corundum-type V2O3 (10-11) (space group R-3c), 4.0-Å-thick slab by DFT (PBEsol) (remark: doubtful) → work function φ 4.26 eV [lab value: V2O3 (R-3c): work function 4.9 eV (average for clean surface)]
D022 TaPd3, platinum on the palladium site (Pt_{Pd}) (site 2 of 2), substitution level 1/27 by HSEsol → DOS within ~0.4 eV of EF 0.269 states/eV per atom